First-principles data

Formula & Space group & Theory & Rigidity modulus [GPa] & E-modulus [GPa] \\
\hline
iron(III) tellurite & P6_3/m & r2SCAN+U & 16.8 & 42 \\
ZrVAs & I4/mmm & r2SCAN meta-GGA & 73 & 192 \\
Li4TeO5 & P-1 & r2SCAN meta-GGA & 60 & 144 \\
ZrTi2O & Cmmm & r2SCAN meta-GGA & 97 & 241 \\
BeB4 & Cmc21 & DFT (PBE) & 193 & 449 \\
LiTaOsSn & F-43m & r2SCAN meta-GGA & 88 & 229 \\
NiPtSi & P-62m & r2SCAN meta-GGA & 68 & 186 \\
Li2MnO3 & Immm & r2SCAN meta-GGA & 101 & 243 \\
TlCr2SbO6 & R-3 & r2SCAN+rVV10 & 34 & 88 \\
Li2CaYbBi2 & P-3m1 & r2SCAN meta-GGA & 29.8 & 70 \\
La2Be3N2 & Cmmm & r2SCAN meta-GGA & 54 & 137 \\
LiIn2SbO6 & Pmn2_1 & r2SCAN meta-GGA & 64.3 & 168 \\